1. bare TiN(100) surface relative to an amorphous Si3N4 surface with NH2 and NH densities of 4.3 and 4.3 nm⁻², initial uptake of RuO4 after the inhibitor acetylacetone (enol) (100 Pa; a layer with a one-molecule gap in each cell wherever it stays), 10 Pa precursor partial pressure: transition-state theory on optB88-vdW//r²SCAN+rVV10 (no better than guessing on published processes) (remark: r2SCAN+rVV10 missed its lab check on sticking probabilities; first steps on ideal surfaces, not a film's selectivity; one patch of a glass that a learned potential made; the limits are for a further step that takes 1 s or no time; the slab has a lower form; this approach missed its lab check on selectivity; uptake on TiN(100) is rough) lower limit of log10(uptake rate on TiN(100) / uptake rate on Si3N4) at 250 °C 1.1, lower limit of log10(uptake rate on TiN(100) / uptake rate on Si3N4) at 350 °C 1.5, log10(r_TiN(100)/r_Si3N4) upper bound (250 °C) 2.4, log10(r_TiN(100)/r_Si3N4) upper bound (350 °C) 4.7